Simulation summary

N_O (site 4 of 5) in orthorhombic sodium triniobate (Pmmn, No. 59) (1 in 32) was studied in DFT (r2SCAN), where its substitutional energy equals 4.92 eV.

Li_Au in rhombohedral AuCo2Si4 (R-3m, No. 166) (1 in 4) was studied in PET-OMAD-S (machine-learned potential), where its substitutional energy equals 0.27 eV.

Ga_B (site 2 of 2) in hexagonal AlB2P3 (P6_3mc, No. 186) (1 in 16) was studied in PET-MAD-S 1.6 (machine-learned potential), where its substitutional energy equals 0.44 eV.

Ge_Nb in monoclinic InNbO6Sr2 (P2_1/c, No. 14) (1 in 4) was studied in hybrid DFT (HSE06) (remark: doubtful: it includes the strain energy of another functional's geometry), where its substitutional energy equals 7.04 eV.

Within hybrid DFT (HSE06), Te_In in wolframite-type indium vanadate (P2/c, No. 13) (1 in 4) (remark: doubtful: it includes the strain energy of another functional's geometry) is found to have a substitutional energy of 1.88 eV.

Within DFT (r2SCAN), N_O (site 2 of 2) in rhombohedral Mg2MoO6W (R3, No. 146) (1 in 24) is found to have a substitutional energy of 2.39 eV.

Sb substituting for Si in Na4MgSi2Se6 (C2) (1 in 4) was studied in PET-OMat-S+D3(BJ) (machine-learned potential), where its substitutional energy equals 1.91 eV.

Zn_Co in A15 CoV3 (1 in 8) was studied in DFT (r2SCAN), where its substitutional energy equals 0.83 eV.